Calculated properties

RPBE run on isolated Cu adatom on Cu(111) with 0.25 ML of Al substituted into the surface layer (remark: not checked against measurements; the added element's arrangement is assumed) finished: hopping diffusion barrier in the easiest direction = 0.082 eV
RPBE run on single adatom of Cu on Co(0001) with one quarter of its top-layer sites taken by Zn (remark: not checked against measurements; the added element's arrangement is assumed) finished: hopping diffusion barrier in the easiest direction = 0.353 eV
r2SCAN+rVV10 run on lone Au adatom on a coherently strained 2 ML Au overlayer on Ru(0001) (remark: not checked against measurements; the adatom is metastable, as it's lower once it enters or rearranges the surface; the added element's arrangement is assumed) finished: hopping diffusion barrier in the easiest direction = 0.086 eV
r2SCAN+rVV10 run on W self-adatom on W(110) (remark: this method missed its lab check on barriers) finished: hopping diffusion barrier in the easiest direction = 0.969 eV
RPBE run on Ru/Ta(2 ML)/Mo(110) (single adatom, pseudomorphic film) (remark: not checked against measurements; the added element's arrangement is assumed) finished: hopping diffusion barrier in the easiest direction = 0.608 eV
PBEsol run on lone ruthenium adatom on a pseudomorphic Nb monolayer film on Ta(110) (remark: not checked against measurements; the added element's arrangement is assumed) finished: hopping diffusion barrier in the easiest direction = 0.530 eV
RPBE run on a single Ru adatom on Ir(111) under 3% of biaxial tension (remark: not checked against measurements; functionals disagree on its spin) finished: hopping diffusion barrier in the easiest direction = 0.523 eV
rev-vdW-DF2 run on isolated F adatom on single-layer WSe2 (remark: the same calculation in r2SCAN+rVV10 missed its lab check on barriers) finished: hopping diffusion barrier in the easiest direction = 0.081 eV
r2SCAN+rVV10 run on isolated Mo adatom on Rh(100) (remark: this method missed its lab check on barriers; the program warned about an electronic state) finished: hopping diffusion barrier in the easiest direction = 1.274 eV, barrier for exchange with a surface atom = 0.941 eV
RPBE run on single molybdenum adatom on a bare TiN(100) surface (remark: the same calculation in r2SCAN+rVV10 missed its lab check on barriers; the program warned about an electronic state; functionals disagree on its spin) finished: hopping diffusion barrier in the easiest direction = 0.387 eV
PBEsol run on isolated Cu_ad on Cl:Si(100)-(2×1) (one Si–Cl bond per dimer atom) (remark: the same calculation in r2SCAN+rVV10 missed its lab check on barriers; the adatom is metastable, as it's lower once it enters or rearranges the surface) finished: hopping diffusion barrier in the easiest direction = 0.282 eV
HSE06//r2SCAN+rVV10 run on isolated Pb adatom on single-layer MoS2 (remark: the same calculation in r2SCAN+rVV10 missed its lab check on barriers) finished: hopping diffusion barrier in the easiest direction = 0.148 eV